Calculated properties

Task: estimate the PET-OMAD-S (machine-learned potential) result for Sn2GeSi2 (Imm2).
Answer: average volume per atom 25.8 Å^3/atom

Q: What does LAK give for Cr2AlNbS6 (R3) (remark: doubtful: it includes the strain energy of another functional's geometry)?
A: The formation energy per atom is -1.03 eV atom⁻¹.

Q: What does WC give for ordered AlAs0.5Sb0.5 (P3m1)?
A: The elastic constant C13 is 30.28 GPa, the elastic constant C33 is 125.5 GPa and the elastic constant C44 is 25.76 GPa.

Task: estimate the MS2 result for cubic FeVSb.
Answer: average volume per atom 15.7 Å^3/atom

Q: What does PET-OMat-S (machine-learned potential) give for the iron nickel boride FeNiB (Ima2) (under biaxial strain of +3.6% in the (001) plane)?
A: The total energy per atom referenced to zero strain is 22.86 meV per atom and the half-trace of the in-plane stress tensor (compression negative) is 11.19 GPa.

Task: estimate the PBE+D3(BJ) result for Sn4SSe5Te2 (P3m1) (+1% biaxial strain in the (0001) plane).
Answer: density of states within about 0.4 eV of the Fermi energy 0.279 states/eV per atom and half-trace of the in-plane stress tensor (compression negative) 0.783 GPa

Task: estimate the PBEsol result for ordered Cd0.2Zn0.8Se (I-4m2) (+2.25% shear deformation between [110] and [001]).
Answer: CBM effective mass 0.08 m₀

Q: What does PBE give for B2AsSb (R3m) ([0001] axis strained uniaxially by -2%)?
A: The average volume per atom is 16.1 Å^3/atom.